Computed values

ωB97M-V/SMD//B3LYP-D4 gives aqueous acid attack by H3O⁺ on cluster-modeled SiGe (Si(GeH3)2(OH)-GeH3) with hydrolytic Si-Ge bond rupture (3 further explicit waters, etchant at 1 mol/L, direct path with no adduct) (remark: this method missed its lab check; probably too high, as the hydronium must stay beside the bond; ωB97M-V's barriers for Ge and SiGe are far above those from measured etch rates) an overall free-energy barrier ΔG‡ (25 °C, largest climb from the reactants or any earlier minimum) of 138.9 kJ mol⁻¹, a log10 k (Eyring, per bond, k in s⁻¹, 25 °C, 1 M etchant) of -11.5 and a dilute-limit log k at 25 °C (k = second-order Eyring rate constant per bond in M⁻¹ s⁻¹) of -11.5.
LC-ωPBE-D3(BJ)/SMD//B3LYP-D4 gives the aqueous oxidation of the Ge-H bond of GeH2(GeH3)-H (a cluster model of germanium) by H2O2 with F⁻ (3 further explicit waters, etchant at 1 mol/L, its parts already together, one-step oxidation) (remark: this method missed its lab check; B3LYP-D4 and ωB97M-V disagree, so the saddle may be misplaced; ωB97M-V's barriers for Ge and SiGe are far above those from measured etch rates) an overall free-energy barrier ΔG‡ (25 °C, largest climb from the reactants or any earlier minimum) of 191.9 kJ mol⁻¹ and a base-10 logarithm of the per-bond Eyring rate in s⁻¹ at 25 °C and a pre-associated etchant concentration of 1 mol L⁻¹ of -20.8.
ωB97M-V/SMD//B3LYP-D4 predicts that the reaction of Si(OSiH3)(OH)2–OSiH3 (model compound for SiO2) with H3PO4 and the H3O⁺ ion that cleaves the Si–O linkage in water (3 further explicit waters, etchant at 1 mol/L, its parts already together, an alternative to the lowest path found, associative path) (remark: this method missed its lab check) has an overall free-energy barrier ΔG‡ (25 °C, largest climb from the reactants or any earlier minimum) of 77.6 kJ mol⁻¹.
ωB97M-V/SMD//B3LYP-D4 gives the Si-H bond cleavage of cluster SiH(GeH3)2-H (SiGe model) by F⁻(aq) with NH4⁺(aq) (3 further explicit waters, etchant at 1 mol/L, its parts already together, associative path) (remark: this method missed its lab check) an overall free-energy barrier ΔG‡ (25 °C, largest climb from the reactants or any earlier minimum) of 98.7 kJ mol⁻¹ and a base-10 logarithm of the per-bond Eyring rate in s⁻¹ at 25 °C and a pre-associated etchant concentration of 1 mol L⁻¹ of -4.5.
PBE0-D3(BJ)/SMD//B3LYP-D4 gives the aqueous cleavage of the Si-O bond of Si(OH)2F-OSiH3 (a cluster model of SiO2) by H3PO4 (4 further explicit waters, etchant at 1 mol/L, an alternative to the lowest path found, associative path) (remark: this method missed its lab check) an overall free-energy barrier ΔG‡ (25 °C, largest climb from the reactants or any earlier minimum) of 61.5 kJ mol⁻¹.
LC-ωPBE-D3(BJ)/SMD//B3LYP-D4 predicts that the reaction in which aqueous H2O2 retains its O–O bond while splitting the Mo–N bond of a MoO2(OH)-NHMoO2OH cluster mimicking an oxidized molybdenum nitride surface (3 further explicit waters, etchant at 1 mol/L, a path on which the metal first binds the new group) (remark: this method missed its lab check; the metal has fewer neighbors than in many solids, so may react far more easily than its film; the metal may hold too few waters; ωB97M-V's barriers on metals are below measured ones; forms with a further bridge, which can be much lower, were left out) has an overall free-energy barrier ΔG‡ (25 °C, largest climb from the reactants or any earlier minimum) of 19.8 kJ mol⁻¹ and a log10 k (Eyring, per bond, k in s⁻¹, 25 °C, 1 M etchant) of 9.3.
PBE0-D3(BJ)/SMD//B3LYP-D4 predicts that the aqueous-phase reaction Si(OH)3-Si(SiH3)2GeH3 + F⁻ (Si–Si cleavage, SiGe cluster model) (3 further explicit waters, etchant at 1 mol/L, associative path) (remark: this method missed its lab check) has an overall free-energy barrier ΔG‡ (25 °C, largest climb from the reactants or any earlier minimum) of 43.9 kJ mol⁻¹ and a log10 k (Eyring, per bond, k in s⁻¹, 25 °C, 1 M etchant) of 5.1.
LC-ωPBE-D3(BJ)/SMD//B3LYP-D4 gives aqueous Si-Si bond cleavage of Si(OH)-Si by OH⁻ plus N(CH3)4⁺, ten-atom silicon cage capped with H, corner site, as on the (111) face (cluster model) (3 further explicit waters, etchant at 1 mol/L, its parts already together, direct path with no adduct) (remark: this method missed its lab check; a lower path may exist) an overall free-energy barrier ΔG‡ (25 °C, largest climb from the reactants or any earlier minimum) of 73.8 kJ mol⁻¹ and a base-10 logarithm of the per-bond Eyring rate in s⁻¹ at 25 °C and a pre-associated etchant concentration of 1 mol L⁻¹ of -0.1.
LC-ωPBE-D3(BJ)/SMD//B3LYP-D4 predicts that the wet chemical oxidation of the Si-Si bond in silicon (cluster model Si(SiH3)(OH)2-SiH3) by aqueous HO2⁻ (2 further explicit waters, etchant at 1 mol/L, multistep oxidation) (remark: this method missed its lab check) has an overall free-energy barrier ΔG‡ (25 °C, largest climb from the reactants or any earlier minimum) of 36.7 kJ mol⁻¹ and a log10 k (Eyring, per bond, k in s⁻¹, 25 °C, 1 M etchant) of 6.4.
r2SCAN-D4/SMD//B3LYP-D4 gives the aqueous cleavage of the Si-O bond of Si(OH)2F-OSi(OH)3 (a cluster model of SiO2) by water (1 further explicit water, in pure water, an alternative to the lowest path found, associative path) (remark: this method missed its lab check) an overall free-energy barrier ΔG‡ (25 °C, largest climb from the reactants or any earlier minimum) of 72.5 kJ mol⁻¹.
r2SCAN-D4/SMD//B3LYP-D4 predicts that the aqueous cleavage of the Si-O bond of Si(OH)3-OSi(OH)3 (a cluster model of SiO2) by H3PO4 with H3O⁺ (3 further explicit waters, etchant at 1 mol/L, its parts already together, associative path) (remark: this method missed its lab check) has an overall free-energy barrier ΔG‡ (25 °C, largest climb from the reactants or any earlier minimum) of 60.7 kJ mol⁻¹ and a base-10 logarithm of the per-bond Eyring rate in s⁻¹ at 25 °C and a pre-associated etchant concentration of 1 mol L⁻¹ of 2.2.
r2SCAN-D4/SMD//B3LYP-D4 predicts that the aqueous oxidation of the SiH(OH)-Si back bond at an edge site of an H-capped Si10 cluster modelling silicon (100), by peracetic acid with HF (3 further explicit waters, etchant at 1 mol/L, its parts already together, multistep oxidation) (remark: this method missed its lab check) has an overall free-energy barrier ΔG‡ (25 °C, largest climb from the reactants or any earlier minimum) of 60.4 kJ mol⁻¹ and a base-10 logarithm of the per-bond Eyring rate in s⁻¹ at 25 °C and a pre-associated etchant concentration of 1 mol L⁻¹ of 2.2.
r2SCAN-D4/SMD//B3LYP-D4 gives the aqueous cleavage of the Si-Ge bond of Si(OH)-Ge at a corner of a ten-atom cage cut from silicon and capped with H, as on a (111) face, with Si elsewhere (a cluster model of SiGe) by water (3 further explicit waters, in pure water, direct path with no adduct) (remark: this method missed its lab check; ωB97M-V's barriers for Ge and SiGe are far above those from measured etch rates) an overall free-energy barrier ΔG‡ (25 °C, largest climb from the reactants or any earlier minimum) of 70.2 kJ mol⁻¹ and a log10 of the pseudo-first-order Eyring rate constant per bond in s⁻¹ at 25 °C in pure water of 0.5.
LC-ωPBE-D3(BJ)/SMD//B3LYP-D4 gives the aqueous cleavage of the Si-O bond of Si(OH)2F-OSiH3 (a cluster model of SiO2) by water (no further explicit waters, etchant at 1 mol/L, an alternative to the lowest path found, associative path) (remark: this method missed its lab check) an overall free-energy barrier ΔG‡ (25 °C, largest climb from the reactants or any earlier minimum) of 126.5 kJ mol⁻¹.
ωB97M-V/SMD//B3LYP-D4 gives the F⁻/NH4⁺-driven aqueous cleavage of the Si-O bond in the SiO_xN_y model cluster Si(NH2)3-OSiH3 (3 further explicit waters, etchant at 1 mol/L, its parts already together, associative path) (remark: this method missed its lab check; probably overstates the barrier, as another protonated group would leave first) a Gibbs free energy barrier at 25 °C (largest rise from the reactants or any preceding minimum, including off-path minima) of 69.6 kJ mol⁻¹ and a base-10 logarithm of the per-bond Eyring rate in s⁻¹ at 25 °C and a pre-associated etchant concentration of 1 mol L⁻¹ of 0.6.
ωB97M-V/SMD//B3LYP-D4 predicts that the aqueous cleavage of the Zr-O bond of Zr(OH)3-OZr(OH)3 (a cluster model of ZrO2) by H3PO4 (3 further explicit waters, etchant at 1 mol/L, an alternative to the lowest path found, a path on which the metal first binds the new group) (remark: this method missed its lab check; the metal has fewer neighbors than in many solids, so may react far more easily than its film; the metal may hold too few waters; ωB97M-V's barriers on metals are below measured ones; forms with a further bridge, which can be much lower, were left out) has an overall free-energy barrier ΔG‡ (25 °C, largest climb from the reactants or any earlier minimum) of 58.7 kJ mol⁻¹.
ωB97M-V/SMD//B3LYP-D4 gives aqueous Si–H oxidation of SiH(OH)2-H with peracetic acid as the oxidant (3 further explicit waters, etchant at 1 mol/L, multistep oxidation) (remark: this method missed its lab check) an overall free-energy barrier ΔG‡ (25 °C, largest climb from the reactants or any earlier minimum) of 99.5 kJ mol⁻¹, a log10 k (Eyring, per bond, k in s⁻¹, 25 °C, 1 M etchant) of -4.6 and a dilute-limit log k at 25 °C (k = second-order Eyring rate constant per bond in M⁻¹ s⁻¹) of -4.6.
r2SCAN-D4/SMD//B3LYP-D4 predicts that the reaction of In(NH2)2(NH3)–NHIn(NH2)2(NH3) (model compound for InN) with HF and the H3O⁺ ion that cleaves the In–N linkage in water (3 further explicit waters, etchant at 1 mol/L, its parts already together, a path on which the metal first binds the new group) (remark: this method missed its lab check; the metal has fewer neighbors than in many solids, so may react far more easily than its film; the metal may hold too few waters; ωB97M-V's barriers on metals are below measured ones; forms with a further bridge, which can be much lower, were left out) has an overall free-energy barrier ΔG‡ (25 °C, largest climb from the reactants or any earlier minimum) of 83.5 kJ mol⁻¹ and a base-10 logarithm of the per-bond Eyring rate in s⁻¹ at 25 °C and a pre-associated etchant concentration of 1 mol L⁻¹ of -1.8.
ωB97M-V/C-PCM//B3LYP-D4 predicts that the aqueous oxidation of the In-As bond of In(OH)2(H2O)-AsH2 (a cluster model of InAs) by H2O2 (6 further explicit waters, etchant at 1 mol/L, multistep oxidation) (remark: this method missed its lab check; probably too high, as this functional overestimates saddles with a long O-O bond; the metal has fewer neighbors than in many solids, so may react far more easily than its film; the metal may hold too few waters; ωB97M-V's barriers on metals are below measured ones) has an overall free-energy barrier ΔG‡ (25 °C, largest climb from the reactants or any earlier minimum) of 115.4 kJ mol⁻¹ and a log10 k (Eyring, per bond, k in s⁻¹, 25 °C, 1 M etchant) of -7.4.
r2SCAN-D4/SMD//B3LYP-D4 predicts that the reaction of Si(OH)3–OSi(OH)2F (model compound for SiO2) with HF and the H3O⁺ ion that cleaves the Si–O linkage in water (3 further explicit waters, etchant at 1 mol/L, its parts already together, an alternative to the lowest path found, associative path) (remark: this method missed its lab check) has an overall free-energy barrier ΔG‡ (25 °C, largest climb from the reactants or any earlier minimum) of 55.9 kJ mol⁻¹.
ωB97M-V/C-PCM//B3LYP-D4 predicts that the aqueous cleavage of the In-N bond of In(OH)F(H2O)-NHIn(OH)2(H2O) (a cluster model of InN) by H3PO4 (3 further explicit waters, etchant at 1 mol/L, a path on which the metal first binds the new group) (remark: this method missed its lab check; the metal has fewer neighbors than in many solids, so may react far more easily than its film; the metal may hold too few waters; ωB97M-V's barriers on metals are below measured ones; forms with a further bridge, which can be much lower, were left out) has a Gibbs free energy barrier at 25 °C (largest rise from the reactants or any preceding minimum, including off-path minima) of 76.3 kJ mol⁻¹ and a log10 k (Eyring, per bond, k in s⁻¹, 25 °C, 1 M etchant) of -0.6.
ωB97M-V/C-PCM//B3LYP-D4 gives the aqueous cleavage of the In-O bond of In(OH)2(H2O)-OSi(OH)3 (a cluster model of a silicate of In) by H2O2 (keeping its O-O bond) (3 further explicit waters, etchant at 1 mol/L, a path on which the metal first binds the new group) (remark: this method missed its lab check; a structure keeps a stray imaginary mode; the metal has fewer neighbors than in many solids, so may react far more easily than its film; the metal may hold too few waters; ωB97M-V's barriers on metals are below measured ones; forms with a further bridge, which can be much lower, were left out) an overall free-energy barrier ΔG‡ (25 °C, largest climb from the reactants or any earlier minimum) of 45.7 kJ mol⁻¹ and a log10 k (Eyring, per bond, k in s⁻¹, 25 °C, 1 M etchant) of 4.8.
ωB97M-V/C-PCM//B3LYP-D4 gives the breaking of the silicon-silicon bond in Si(OH)3-SiH2SiH3 (a molecular model of silicon) by the HF2⁻ ion in water (3 further explicit waters, etchant at 1 mol/L, associative path) (remark: this method missed its lab check) an overall free-energy barrier ΔG‡ (25 °C, largest climb from the reactants or any earlier minimum) of 47.5 kJ mol⁻¹ and a log10 k (Eyring, per bond, k in s⁻¹, 25 °C, 1 M etchant) of 4.5.
ωB97M-V/SMD//B3LYP-D4 gives the Si–Ge bond oxidation reaction between SiH(GeH3)2-GeH3 (cluster representation of SiGe) and the aqueous H2O2/HCl system (3 further explicit waters, etchant at 1 mol/L, its parts already together, one-step oxidation) (remark: this method missed its lab check; ωB97M-V's barriers for Ge and SiGe are far above those from measured etch rates) an overall free-energy barrier ΔG‡ (25 °C, largest climb from the reactants or any earlier minimum) of 141.2 kJ mol⁻¹ and a base-10 logarithm of the per-bond Eyring rate in s⁻¹ at 25 °C and a pre-associated etchant concentration of 1 mol L⁻¹ of -11.9.
ωB97M-V/C-PCM//B3LYP-D4 predicts that Si–N bond cleavage in the silicon nitride cluster model Si(NH2)(OH)2-NH2 by two HF molecules in aqueous solution (3 further explicit waters, etchant at 1 mol/L, its parts already together, associative path) (remark: this method missed its lab check; ωB97M-V's Si-N barriers are far below those from measured etch rates) has an overall free-energy barrier ΔG‡ (25 °C, largest climb from the reactants or any earlier minimum) of 39.0 kJ mol⁻¹ and a base-10 logarithm of the per-bond Eyring rate in s⁻¹ at 25 °C and a pre-associated etchant concentration of 1 mol L⁻¹ of 6.0.
r2SCAN-D4/SMD//B3LYP-D4 predicts that the wet chemical oxidation of the In-As bond in InAs (cluster model In(OH)2(H2O)-AsH2) by aqueous Br2 (3 further explicit waters, etchant at 1 mol/L, an alternative to the lowest path found, multistep oxidation) (remark: this method missed its lab check; rough, as a constrained structure stands in for a saddle; the metal has fewer neighbors than in many solids, so may react far more easily than its film; the metal may hold too few waters; ωB97M-V's barriers on metals are below measured ones) has an overall free-energy barrier ΔG‡ (25 °C, largest climb from the reactants or any earlier minimum) of 7.5 kJ mol⁻¹.
r2SCAN-D4/SMD//B3LYP-D4 predicts that Si–Si bond breaking by F⁻ attack on Si(SiH3)(OH)2-SiH3 in water (cluster model for Si) (4 further explicit waters, etchant at 1 mol/L, associative path) (remark: this method missed its lab check) has an overall free-energy barrier ΔG‡ (25 °C, largest climb from the reactants or any earlier minimum) of 38.6 kJ mol⁻¹ and a log10 k (Eyring, per bond, k in s⁻¹, 25 °C, 1 M etchant) of 6.0.
PBE0-D3(BJ)/SMD//B3LYP-D4 predicts that the aqueous cleavage of the Si-Si bond of SiH(OSiH3)2-SiH3 (a cluster model of silicon's native oxide) by acid hydrolysis with H3O⁺ (3 further explicit waters, etchant at 1 mol/L, direct path with no adduct) (remark: this method missed its lab check; probably too high, as the hydronium must stay beside the bond) has an overall free-energy barrier ΔG‡ (25 °C, largest climb from the reactants or any earlier minimum) of 158.3 kJ mol⁻¹ and a log10 k (Eyring, per bond, k in s⁻¹, 25 °C, 1 M etchant) of -14.9.
PBE0-D3(BJ)/SMD//B3LYP-D4 gives hydrolysis of the Si–N bond in the silicon nitride cluster model Si(NH2)2(OH)-NHSiH3 by water in aqueous solution (1 further explicit water, in pure water, associative path) (remark: this method missed its lab check; ωB97M-V's Si-N barriers are far below those from measured etch rates) an overall free-energy barrier ΔG‡ (25 °C, largest climb from the reactants or any earlier minimum) of 66.8 kJ mol⁻¹ and a log10 of the pseudo-first-order Eyring rate constant per bond in s⁻¹ at 25 °C in pure water of 1.1.
PBE0-D3(BJ)/SMD//B3LYP-D4 predicts that aqueous acid attack by H3O⁺ on cluster-modeled TiO2 (Ti(OH)3-OTi(OH)3) with hydrolytic Ti-O bond rupture (1 further explicit water, etchant at 1 mol/L, hydrolysis) (remark: this method missed its lab check; the metal has fewer neighbors than in many solids, so may react far more easily than its film; the metal may hold too few waters; with so few waters the barrier may be far off; ωB97M-V's barriers on metals are below measured ones; forms with a further bridge, which can be much lower, were left out) has an overall free-energy barrier ΔG‡ (25 °C, largest climb from the reactants or any earlier minimum) of 51.0 kJ mol⁻¹ and a log10 k (Eyring, per bond, k in s⁻¹, 25 °C, 1 M etchant) of 3.9.
ωB97M-V/C-PCM//B3LYP-D4 predicts that the aqueous oxidation of the Si-Si bond of Si(OH)2-Si on an edge of a ten-atom cage cut from silicon and capped with H, as on a (100) face (a cluster model of silicon) by ClO⁻ (3 further explicit waters, etchant at 1 mol/L, an alternative to the lowest path found, multistep oxidation) (remark: this method missed its lab check; only the oxidant's O transfer was searched, and its Cl transfer may be much faster) has an overall free-energy barrier ΔG‡ (25 °C, largest climb from the reactants or any earlier minimum) of 42.3 kJ mol⁻¹.
PBE0-D3(BJ)/SMD//B3LYP-D4 gives the oxidation by aqueous H2O2 plus HF of the Si-Si back bond of Si(OH)-Si at a corner of an H-capped Si10 cluster ((111) model) (3 further explicit waters, etchant at 1 mol/L, its parts already together, multistep oxidation) (remark: this method missed its lab check) an overall free-energy barrier ΔG‡ (25 °C, largest climb from the reactants or any earlier minimum) of 96.3 kJ mol⁻¹ and a base-10 logarithm of the per-bond Eyring rate in s⁻¹ at 25 °C and a pre-associated etchant concentration of 1 mol L⁻¹ of -4.1.